a-SiO2 slab with 4.1 surface OH per nm², reaction O-H* + SiH3(NSi2H6) → O-SiH3* + disilazane, in-plane cell area 1.45 nm² by optB88-vdW//r²SCAN+rVV10 (remark: not checked against measurements; one patch of a glass that a learned potential made; the slab has a lower form) → adsorbed-product state energy with respect to the isolated reactants -1.18 eV, ΔE_r for non-interacting reactants going to non-interacting products -0.50 eV, reaction energy for desorption of the gaseous product 0.68 eV
clean ruthenium (0001) surface, reaction HfCp2Cl2 → Hf(C5H5)2Cl* + Cl* (HfCp2Cl2 = dichlorobis(cyclopentadienyl)hafnium), in-plane cell area 1.01 nm² by optB88-vdW//r²SCAN+rVV10 (remark: not checked against measurements; other bonds change too) → adsorbed-product state energy with respect to the isolated reactants -1.97 eV
reaction Rh(Cp)* + H* → Rh* + CpH* on Rh(211) by RPBE//rev-vdW-DF2 (remark: this method puts whole depositions too far uphill) → reaction energy for separately adsorbed reactants and products 0.30 eV
Mo(110) at a terrace loading of 0.9 F/nm², etch step *MoO + *F → MoOF(g) (the Mo is an adatom, and takes F from the terrace), 1.12 nm² slab cell by r²SCAN+rVV10 (remark: not checked against measurements) → ΔE_rxn (to adsorbed products) -0.29 eV, reaction energy to the adsorbed product in its most stable configuration found -0.43 eV
Ir(111) at a terrace loading of 1.0 O/nm², etch step *IrO2 + *O → IrO3(g) (the Ir is an adatom, and takes O from the terrace), 1.02 nm² slab cell by rev-vdW-DF2//r²SCAN+rVV10 (remark: not checked against measurements) → ΔE_rxn (to adsorbed products) 0.92 eV